DFT results

We ran r2SCAN+rVV10 on the reaction Ga* + 3 HCl(g) + TMEDA(g) → Ga vacancy holding 3 H + GaCl3(TMEDA)(g) (TMEDA = tetramethylethylenediamine) at a top Ga atom (originally bonded to 3 O) on bare (010) surface of β-Ga2O3 (1.37 nm² surface cell) (remark: not checked against measurements; the surface is metastable, as it has a lower form) and found that its ΔE_rxn per atom removed (overall reaction) is -5.62 eV.

When the reaction In* + 3 F* + 2 Hacac(g) → In vacancy + InF(acac)2(g) + 2 HF(g) at a top In atom (originally bonded to 6 F) on InF3(01-12) facet (1.17 nm² surface cell) is calculated with rev-vdW-DF2//r2SCAN+rVV10 (remark: r2SCAN+rVV10 missed its lab check on which materials etch), the ΔE_rxn per atom removed (overall reaction) is 3.25 eV.

When the reaction Co* + 2 Cl* + 2 HCOOH(g) → Co vacancy + Co(HCOO)2(g) + 2 HCl(g) at a top Co atom (originally bonded to 5 Cl) on CoCl2(10-14) facet (1.49 nm² surface cell) is calculated with ωB97M-V//r2SCAN+rVV10 (remark: r2SCAN+rVV10 missed its lab check on which materials etch), the ΔE_rxn per atom removed (overall reaction) is 3.40 eV.

When the reaction Zr* + 4 F* + 3 SiI4(g) → Zr vacancy + ZrFI3(g) + 3 SiFI3(g) at a top Zr atom (originally bonded to 6 F) on β-ZrF4(100) (1.54 nm² cell) is calculated with rev-vdW-DF2//r2SCAN+rVV10 (remark: r2SCAN+rVV10 missed its lab check on which materials etch), the ΔE_rxn per atom removed (overall reaction) is 2.10 eV.

We ran HSE06-D3(BJ)//r2SCAN+rVV10 on the reaction Hf* + 4 Cl* + 3 HBr(g) → Hf vacancy + HfClBr3(g) + 3 HCl(g) at a top Hf atom (originally bonded to 4 O and 3 Cl) on chlorinated (-111) facet of m-HfO2 carrying 9.2 Cl per square nanometre (1.31 nm² surface cell) (remark: r2SCAN+rVV10 missed its lab check on which materials etch; includes the strain of a crowded layer; may include a rearrangement of the surface) and found that its ΔE_rxn per atom removed (overall reaction) is 1.81 eV.

We ran ωB97M-V//r2SCAN+rVV10 on the etch reaction NiCl2(s) + 2 CH4(g) → Ni(CH3)2(g) + 2 HCl(g) of bulk NiCl2 crystal (space group R-3m) (remark: only r2SCAN+rVV10 has a lab check's verdict; another spin state is close in energy) and found that its ΔE_rxn per atom removed (overall reaction) is 6.43 eV.

When the etch reaction MgO(s) + 2 HCl(g) + TMEDA(g) → MgCl2(TMEDA)(g) + H2O(g) (TMEDA = tetramethylethylenediamine) of bulk MgO crystal (space group Fm-3m) is calculated with RPBE//r2SCAN+rVV10 (remark: only r2SCAN+rVV10 has a lab check's verdict), the ΔE_rxn per atom removed (overall reaction) is -1.08 eV.

When the reaction Al* + 3 F* + 2 SiI4(g) → Al vacancy + AlFI2(g) + 2 SiFI3(g) at a top Al atom (originally bonded to 5 F) on alpha-AlF3 (01-12), 5-fold coordinated site (1.92 nm² surface cell) is calculated with ωB97M-V//r2SCAN+rVV10 (remark: r2SCAN+rVV10 missed its lab check on which materials etch), the ΔE_rxn per atom removed (overall reaction) is 4.96 eV.

We ran HSE06-D3(BJ)//r2SCAN+rVV10 on the reaction Zr* + 4 F* + Sn(acac)2(g) → Zr vacancy + ZrF3(acac)(g) + SnF(acac)(g) at a top Zr atom (originally bonded to 6 F) on β-ZrF4(-111) (1.80 nm² cell) (remark: r2SCAN+rVV10 missed its lab check on which materials etch) and found that its ΔE_rxn per atom removed (overall reaction) is 1.96 eV.

We ran ωB97M-V//r2SCAN+rVV10 on the etch reaction YF3(s) + 2 HNMe2(g) → YF(NMe2)2(g) + 2 HF(g) of bulk YF3 crystal (space group Pnma) (remark: only r2SCAN+rVV10 has a lab check's verdict) and found that its ΔE_rxn per atom removed (overall reaction) is 7.72 eV.

We ran r2SCAN+rVV10 on the reaction Ga* + 3 F* + 3 CH4(g) → Ga(CH3)3(g) + 3 HF(g) at the added Ga atom (originally bonded to 6 F) on GaF3(01-12) slab with one more GaF3 unit (2.01 nm² surface cell) (remark: this method missed its lab check on which materials etch) and found that its ΔE_rxn per atom removed (overall reaction) is 6.03 eV.

When the reaction La* + 3 F* + C2H6(g) → La vacancy + LaF2(C2H5)(g) + HF(g) at a top La atom (originally bonded to 9 F) on LaF3(0001) (1.33 nm² cell) is calculated with RPBE//r2SCAN+rVV10 (remark: r2SCAN+rVV10 missed its lab check on which materials etch), the ΔE_rxn per atom removed (overall reaction) is 5.84 eV.

We ran RPBE//r2SCAN+rVV10 on the reaction Al* + 3 HCl(g) + 2 pyridine(g) → Al vacancy holding 3 H + AlCl3(py)2(g) (py = pyridine) at a top Al atom (originally bonded to 3 O) on pristine amorphous Al2O3 surface (1.11 nm² surface cell) (remark: not checked against measurements; one patch of a glass that a learned potential made) and found that its ΔE_rxn per atom removed (overall reaction) is -3.32 eV.

When the reaction Sc* + 3 F* + CO(g) → Sc vacancy + ScF3(CO)(g) at a top Sc atom (originally bonded to 5 F) on 5-fold site on the ScF3(100) surface (1.62 nm² surface cell) is calculated with ωB97M-V//r2SCAN+rVV10 (remark: not checked against measurements; the vacancy's form may be peculiar to r2SCAN+rVV10), the ΔE_rxn per atom removed (overall reaction) is 4.89 eV.

When the reaction Hf* + 4 F* + 2 Hhfac(g) → Hf vacancy + HfF2(hfac)2(g) + 2 HF(g) at a top Hf atom (originally bonded to already come out onto the surface, 6.3 Å from its site, and has 6 F) on F-covered monoclinic HfO2(-111), 18.3 F atoms/nm² (with surface reconstruction, 1.31 nm² surface cell) is calculated with ωB97M-V//r2SCAN+rVV10 (remark: r2SCAN+rVV10 missed its lab check on which materials etch; the surface has many rebuilt forms, and lower ones may exist; the surface is metastable, as it has a lower form), the ΔE_rxn per atom removed (overall reaction) is 2.31 eV.

We ran rev-vdW-DF2//r2SCAN+rVV10 on the reaction Ti* + 4 CH3OH(g) → Ti vacancy holding 4 H + Ti(OCH3)4(g) at a top Ti atom (originally bonded to 5 O) on bare anatase TiO2(101) surface (1.55 nm² surface cell) (remark: r2SCAN+rVV10 missed its lab check on which materials etch) and found that its ΔE_rxn per atom removed (overall reaction) is -0.69 eV.

When the reaction In* + 3 F* + 2 PMe3(g) → In vacancy + InF3(PMe3)2(g) at a top In atom (originally bonded to 3 O and 3 F) on fluorine-terminated bixbyite-type In2O3(111) with a F surface density of 3.4 nm⁻² (1.78 nm² surface cell) is calculated with rev-vdW-DF2//r2SCAN+rVV10 (remark: not checked against measurements), the ΔE_rxn per atom removed (overall reaction) is 3.00 eV.

We ran RPBE//r2SCAN+rVV10 on the reaction Mg* + 2 F* + PMe3(g) → Mg vacancy + MgF2(PMe3)(g) at a top Mg atom (originally bonded to 5 F) on MgF2(110) facet (1.58 nm² surface cell) (remark: not checked against measurements) and found that its ΔE_rxn per atom removed (overall reaction) is 3.53 eV.

When the etch reaction CuCl2(s) + TMEDA(g) → CuCl2(TMEDA)(g) (TMEDA = tetramethylethylenediamine) of bulk CuCl2 crystal (space group C2/m) is calculated with HSE06-D3(BJ)//r2SCAN+rVV10 (remark: only r2SCAN+rVV10 has a lab check's verdict), the ΔE_rxn per atom removed (overall reaction) is 0.17 eV.

We ran HSE06-D3(BJ)//r2SCAN+rVV10 on the reaction Sr* + 2 F* + CH4(g) → Sr vacancy + SrF(CH3)(g) + HF(g) at a top Sr atom (originally bonded to 7 F) on SrF2(111) facet (1.29 nm² surface cell) (remark: r2SCAN+rVV10 missed its lab check on which materials etch) and found that its ΔE_rxn per atom removed (overall reaction) is 9.32 eV.

We ran rev-vdW-DF2//r2SCAN+rVV10 on the reaction Hf* + 4 F* + 2 CH3OH(g) → Hf vacancy + HfF2(OCH3)2(g) + 2 HF(g) at a top Hf atom (originally bonded to 6 F) on amorphous HfF4 (1.39 nm² cell) (remark: r2SCAN+rVV10 missed its lab check on which materials etch; one site of one small amorphous model) and found that its ΔE_rxn per atom removed (overall reaction) is 2.98 eV.

We ran RPBE//r2SCAN+rVV10 on the etch reaction ZnF2(s) + NH3(g) → ZnF2(NH3)(g) of bulk ZnF2 crystal (space group P42/mnm) (remark: only r2SCAN+rVV10 has a lab check's verdict) and found that its ΔE_rxn per atom removed (overall reaction) is 0.61 eV.